## m-hafnium oxide, Pd substitutional on Hf, net spin 1 μB at charge -1 and 0 μB at charge -2, in a metastable form at charge -2
HSE06 results
remark: a lower electronic state was found
mass-weighted displacement ΔQ between the charge states (-1/-2): 2.45 amu^½ Å
largest displacement of an atom between the charge states (-1/-2): 0.26 Å